Calculated properties

Compound, Space group, Functional, Result
Y8SiP3Te4, R-3m, r2SCAN+rVV10, mean Bader charge (Y) 1.75 e; mean Bader charge (Si) -2.19 e; mean Bader charge (P) -2.05 e; mean Bader charge (Te) -1.41 e
thallium lanthanum tungsten oxide TlLaW2O8, C2/m, DFT-HSE06, theoretical band gap 4.0 eV